DFT results

Crystal  Space group  System  Functional  Remark  Overall reaction energy per removed atom [eV]
crystalline CuCl$_{2}$  C2/m  etch reaction CuCl2(s) + CH3SH(g) → CuCl(SCH3)(g) + HCl(g)  RPBE//r2SCAN+rVV10  only r2SCAN+rVV10 has a lab check's verdict  0.30
fluorinated bixbyite In2O3(111), with 3.4 F per nm²  -  reaction In* + 3 F* + iPrOH(g) → In vacancy + InF2(OiPr)(g) + HF(g) at a top In atom (originally bonded to 3 O and 3 F), 1.78 nm² cell  r2SCAN+rVV10  this method missed its lab check on which materials etch  6.78
crystalline AlF$_{3}$  R-3c  etch reaction AlF3(s) + iPrOH(g) → AlF2(OiPr)(g) + HF(g)  rev-vdW-DF2//r2SCAN+rVV10  only r2SCAN+rVV10 has a lab check's verdict  3.28
(01-12) GaF$_{3}$ with one additional GaF$_{3}$ unit  -  reaction Ga* + 3 F* + HI(g) → GaF2I(g) + HF(g) at the added Ga atom (originally bonded to 6 F), 2.01 nm² surface cell  HSE06-D3(BJ)//r2SCAN+rVV10  r2SCAN+rVV10 missed its lab check on which materials etch  1.77
(010) YF$_{3}$ with one additional YF$_{3}$ unit  -  reaction Y* + 3 F* + Hhfac(g) → YF2(hfac)(g) + HF(g) at the added Y atom (originally bonded to 6 F), 1.66 nm² surface cell  RPBE//r2SCAN+rVV10  r2SCAN+rVV10 missed its lab check on which materials etch  1.32
LaF$_{3}$(0001) slab  -  reaction La* + 3 F* + Htfac(g) → La vacancy + LaF2(tfac)(g) + HF(g) (tfac = trifluoroacetylacetonate) at a top La atom (originally bonded to 9 F), 1.33 nm² surface cell  HSE06-D3(BJ)//r2SCAN+rVV10  r2SCAN+rVV10 missed its lab check on which materials etch  5.38
(0001) surface of fluorinated α-Al$_{2}$O$_{3}$, 10.2 F atoms/nm²  -  reaction Al* + 3 F* + NH3(g) → Al vacancy + AlF2(NH2)(g) + HF(g) at a top Al atom (originally bonded to 3 F and 3 O), restructured surface, 1.37 nm² supercell  HSE06-D3(BJ)//r2SCAN+rVV10  r2SCAN+rVV10 missed its lab check on which materials etch; the surface has many rebuilt forms, and lower ones may exist  5.36
BaF$_{2}$(111) slab  -  reaction Ba* + 2 F* + 2 PMe3(g) → Ba vacancy + BaF2(PMe3)2(g) at a top Ba atom (originally bonded to 7 F), 1.48 nm² surface cell  ωB97M-V//r2SCAN+rVV10  not checked against measurements  5.00
crystalline CuCl  F-43m  etch reaction CuCl(s) + HNMe2(g) → Cu(NMe2)(g) + HCl(g)  ωB97M-V//r2SCAN+rVV10  only r2SCAN+rVV10 has a lab check's verdict  4.02
β-ZrF$_{4}$(100) plus one ZrF$_{4}$ formula unit  -  reaction Zr* + 4 F* + THF(g) → ZrF4(THF)(g) at the added Zr atom (originally bonded to 6 F), 1.54 nm² surface cell  r2SCAN+rVV10  not checked against measurements  0.99
crystalline CoO  Fm-3m  etch reaction CoO(s) + 2 HCl(g) + 2 NH3(g) → CoCl2(NH3)2(g) + H2O(g)  RPBE//r2SCAN+rVV10  only r2SCAN+rVV10 has a lab check's verdict; another spin state is close in energy  -2.09
LaCl$_{3}$(10-10) slab  -  reaction La* + 3 Cl* + 3 HI(g) → La vacancy + LaI3(g) + 3 HCl(g) at a top La atom (originally bonded to 8 Cl), 1.96 nm² surface cell  r2SCAN+rVV10  this method missed its lab check on which materials etch  5.00
crystalline ScF$_{3}$  Pm-3m  etch reaction ScF3(s) + 2 C2H6(g) → ScF(C2H5)2(g) + 2 HF(g)  r2SCAN+rVV10  -  9.01
CrF3(01-12) at its fivefold site  -  reaction Cr* + 3 F* + CH4(g) → Cr vacancy + CrF2(CH3)(g) + HF(g) at a top Cr atom (originally bonded to 5 F), 1.27 nm² cell  r2SCAN+rVV10  this method missed its lab check on which materials etch; includes a rearrangement of the surface  7.69
bare β-Ga2O3(010)  -  reaction Ga* + 3 HCl(g) + PEt3(g) → Ga vacancy holding 3 H + GaCl3(PEt3)(g) at a top Ga atom (originally bonded to 3 O), 1.37 nm² cell  rev-vdW-DF2//r2SCAN+rVV10  not checked against measurements; the surface is metastable, as it has a lower form  -5.33
CoF$_{2}$(110) slab  -  reaction Co* + 2 F* + CH4(g) → Co vacancy + CoF(CH3)(g) + HF(g) at a top Co atom (originally bonded to 5 F), 1.25 nm² surface cell  r2SCAN+rVV10  this method missed its lab check on which materials etch  5.90
(10-14) CoCl$_{2}$ with one additional CoCl$_{2}$ unit  -  reaction Co* + 2 Cl* + 2 Hhfac(g) → Co(hfac)2(g) + 2 HCl(g) at the added Co atom (originally bonded to 4 Cl), 1.49 nm² surface cell  HSE06-D3(BJ)//r2SCAN+rVV10  r2SCAN+rVV10 missed its lab check on which materials etch; another spin state is close in energy  0.73
pristine Cu$_{2}$O(111) surface  -  reaction Cu* + HCl(g) + NH3(g) → Cu vacancy holding 1 H + CuCl(NH3)(g) at a top Cu atom (originally bonded to 1 O), 1.24 nm² surface cell  rev-vdW-DF2//r2SCAN+rVV10  not checked against measurements; its electronic state is in doubt  -0.55
Ni(111) slab with an adatom  -  reaction Ni* + 2 CO(g) → Ni(CO)2(g) at the added Ni atom (originally bonded to 3 Ni), 1.30 nm² surface cell  RPBE//r2SCAN+rVV10  not checked against measurements  -1.21
ZrO$_{2}$(-111) (monoclinic, fluorinated surface, 18.0 F/nm²)  -  reaction Zr* + 4 F* + PMe3(g) → Zr vacancy + ZrF4(PMe3)(g) at a top Zr atom (originally bonded to 6 F; already out on the surface, 6.4 Å from its lattice site), restructured surface, 1.33 nm² supercell  RPBE//r2SCAN+rVV10  not checked against measurements; the surface has many rebuilt forms, and lower ones may exist; the surface is metastable, as it has a lower form  0.39
crystalline CdF$_{2}$  Fm-3m  etch reaction CdF2(s) + 2 CO(g) → CdF2(CO)2(g)  r2SCAN+rVV10  -  2.79
crystalline Y$_{2}$O$_{3}$  Ia-3  etch reaction 1/2 Y2O3(s) + 3 HCl(g) + 2 pyridine(g) → YCl3(py)2(g) + 1.5 H2O(g) (py = pyridine)  r2SCAN+rVV10  -  -1.66
bulk SnO2  P42/mnm  etch reaction SnO2(s) + 4 CF3COOH(g) → Sn(CF3COO)4(g) + 2 H2O(g)  ωB97M-V//r2SCAN+rVV10  only r2SCAN+rVV10 has a lab check's verdict  0.80
bulk ZnF2  P42/mnm  etch reaction ZnF2(s) + iPrOH(g) → ZnF(OiPr)(g) + HF(g)  ωB97M-V//r2SCAN+rVV10  only r2SCAN+rVV10 has a lab check's verdict  3.04
fluorinated MgO(111), with 13.1 F per nm²  -  reaction Mg* + 2 F* + HCl(g) → Mg vacancy + MgFCl(g) + HF(g) at a top Mg atom (originally bonded to 3 O and 3 F), 1.22 nm² cell  r2SCAN+rVV10  this method missed its lab check on which materials etch  6.94
SnF$_{4}$(001) slab  -  reaction Sn* + 4 F* + 2 CF3COOH(g) → Sn vacancy + SnF2(CF3COO)2(g) + 2 HF(g) at a top Sn atom (originally bonded to 6 F), 1.65 nm² surface cell  RPBE//r2SCAN+rVV10  r2SCAN+rVV10 missed its lab check on which materials etch  1.58
MnCl$_{2}$(10-14) slab  -  reaction Mn* + 2 Cl* + iPrOH(g) → Mn vacancy + MnCl(OiPr)(g) + HCl(g) at a top Mn atom (originally bonded to 5 Cl), 1.58 nm² surface cell  RPBE//r2SCAN+rVV10  r2SCAN+rVV10 missed its lab check on which materials etch  1.86
chlorinated (-111) facet of m-HfO$_{2}$ carrying 9.2 Cl per square nanometre  -  reaction Hf* + 4 Cl* + 3 Hdmae(g) → Hf vacancy + HfCl(dmae)3(g) + 3 HCl(g) (dmae = 2-dimethylaminoethoxide) at a top Hf atom (originally bonded to 4 O and 3 Cl), 1.31 nm² surface cell  ωB97M-V//r2SCAN+rVV10  r2SCAN+rVV10 missed its lab check on which materials etch; includes the strain of a crowded layer; may include a rearrangement of the surface  0.95
CaF2(111)  -  reaction Ca* + 2 F* + 2 pyridine(g) → Ca vacancy + CaF2(py)2(g) (py = pyridine) at a top Ca atom (originally bonded to 7 F), 1.52 nm² cell  r2SCAN+rVV10  not checked against measurements  4.50
crystalline PdCl$_{2}$  Pnnm  etch reaction PdCl2(s) + 2 Hacac(g) → Pd(acac)2(g) + 2 HCl(g)  rev-vdW-DF2//r2SCAN+rVV10  only r2SCAN+rVV10 has a lab check's verdict  1.38
β-ZrF$_{4}$(100) plus one ZrF$_{4}$ formula unit  -  reaction Zr* + 4 F* + 4 SiI4(g) → ZrI4(g) + 4 SiFI3(g) at the added Zr atom (originally bonded to 6 F), 1.54 nm² surface cell  HSE06-D3(BJ)//r2SCAN+rVV10  r2SCAN+rVV10 missed its lab check on which materials etch  0.88
crystalline InF$_{3}$  R-3c  etch reaction InF3(s) + N2H4(g) → InF3(N2H4)(g)  HSE06-D3(BJ)//r2SCAN+rVV10  only r2SCAN+rVV10 has a lab check's verdict  1.79